compound & symmetry & case & functional & remark & substitution energy E_sub [eV] \\
\hline
CV2 & P-3m1 & P substituting for C, 1 in 9 & DFT-LDA & doubtful: it includes the strain energy of another functional's geometry & 1.74 \\
Nb3Ni & Pm-3n & Cu substituting for Ni, 1 in 8 & MACE-MPA-0 (machine-learned potential) & - & 0.56 \\
Co3Si & I4/mcm & Ge_Si defect, 1 in 8 & PET-OMat-S (machine-learned potential) & - & 0.98 \\
Sc2Ru3Ni & R-3m & Hf_Sc defect, 1 in 8 & r2SCAN meta-GGA & - & 0.11 \\
La3NiIn5 & P31m & Tl_In defect (9-fold site), 1 in 15 & r2SCAN meta-GGA & - & 0.23 \\
Fe5B2Si & Fmmm & Pb_Fe defect (4-fold site), 1 in 20 & DFT (PBEsol) & - & 6.39 \\
TiNbC & R3m & P_C defect (site 2 of 2), 1 in 8 & r2SCAN+SOC & - & 0.94 \\
InGaN2 & Pm & Cd_Ga defect (site 2 of 3), 1 in 6 & r2SCAN meta-GGA & - & 3.44 \\
Pb5SnS2Te4 & Pm & Na substituting for Pb (site 3 of 5), 1 in 10 & r2SCAN-L & doubtful: it includes the strain energy of another functional's geometry & -0.57 \\
Zr5InPb3 & P63/mcm & Zn substituting for In, 1 in 4 & HSE06 hybrid DFT & - & -0.23 \\
4H-ZnS & P63mc & Co substituting for Zn (site 2 of 2), 1 in 16 & DFT (PBEsol) & - & 1.68 \\
wurtzite GaN & - & Mo_Ga defect, 1 in 18 & PET-OMat-S (machine-learned potential) & - & 2.87 \\
HfTeH2 & R3m & Sb_Te defect, 1 in 16 & SevenNet-0 (machine-learned potential) & - & 0.40 \\
NbS & P-3m1 & In_Nb defect, 1 in 18 & r2SCAN+D3(BJ)-ATM+SOC & doubtful: it includes the strain energy of another functional's geometry & 2.75 \\
L12 Au3Cu & - & Ge_Au defect, 1 in 24 & HSE06 hybrid DFT & doubtful: it includes the strain energy of another functional's geometry & 0.49 \\
K2BaThS4 & P2/m & La_Th defect, 1 in 4 & r2SCAN+rVV10 & - & 1.79 \\
TaWMo2N4 & P-3m1 & Ti_Mo defect, 1 in 8 & SevenNet-0 (machine-learned potential) & - & -2.21 \\
TaMo3S7Se & P3m1 & P_S defect (site 3 of 7), 1 in 28 & rVV10 & - & 2.13 \\
Ti4Mo2Si5 & C2/c & Ga substituting for Si (next to 4 Mo, 2 Si and 4 Ti), 1 in 20 & DFT (PBEsol) & - & 0.80 \\
TaVMoRu & P4mm & W substituting for Mo, 1 in 8 & SOGGA & doubtful: it includes the strain energy of another functional's geometry & 0.17 \\
L12-ordered CoPt3 & - & vanadium on the Co site, 1 in 8 & DFT (PBEsol) & doubtful & -1.73 \\
NbIr & Pmma & Ta_Nb defect (site 1 of 2), 1 in 12 & TM & doubtful: it includes the strain energy of another functional's geometry & -0.10 \\
Sr2CaTaO6 & P21/c & Y_Ca defect, 1 in 4 & HSE06 hybrid DFT & - & -5.04 \\
Sc4CS3 & I4/mmm & Cl substituting for S (site 2 of 2), 1 in 12 & r2SCAN+SOC & doubtful: it includes the strain energy of another functional's geometry & 1.56 \\